Q: What does PBEsol give for Ba6AlSbP in P-6?
A: The ΔE_f is -0.60 eV atom⁻¹.

Q: What does SevenNet-l3i5 (machine-learned potential) give for VW₃N₄ in #42?
A: The ΔE_f is -0.39 eV atom⁻¹.